[AM05] copper bismuth sulfide CuBiS2 [R3m]: formation energy = -0.1 eV per atom; vs experiment: CuBiS2 (Pnma): formation enthalpy -138.2 kJ/mol (298 K, EMF)
[MACE-MPA-0 (machine-learned potential)] intermetallic Fe4Co3Ni [Cmmm]: formation energy = 0.0 eV per atom
[DFT-PBEsol] Zr2HfSiO8 [I-4] (remark: doubtful: it includes the strain energy of another functional's geometry): formation energy = -3.4 eV per atom
[DFT-PBEsol] Ba2ZrTiO6 [P4mm] (remark: doubtful: it includes the strain energy of another functional's geometry): formation energy = -3.3 eV per atom
[RPBE] GeO2 [Pccn] (remark: doubtful: it includes the strain energy of another functional's geometry): formation energy = -1.4 eV per atom; vs experiment: GeO2 (phase not stated): formation enthalpy -551 kJ/mol (298 K)
[LAK] Ti5C2N3 [C2/m] (remark: doubtful: it includes the strain energy of another functional's geometry): formation energy = -1.5 eV per atom
[revPBE] Fe2SeTe [P3m1] (remark: doubtful: it includes the strain energy of another functional's geometry): formation energy = 0.1 eV per atom
[DFT-r2SCAN] tantalum vanadium nitride TaV2N3 [I4/mmm]: formation energy = -1.1 eV per atom